Calculated properties

amorphous In-Ga-Zn oxide (In:Ga:Zn = 10:1:1), In atom (bonded to 5 O; 3.65 Å from the defect) at an O vacancy (charge 0; the missing O was bonded to 2 In, 1 Ga and 1 Zn; nearest metals In at 1.4 Å, Ga at 1.7 Å, In at 2.5 Å, Zn at 2.6 Å and In at 3.5 Å) by LAK on r2SCAN geometries (remark: such values missed their lab check, which had only other elements; a learned potential made the glass) => quadrupole coupling constant C_Q of ¹¹⁵In 189 MHz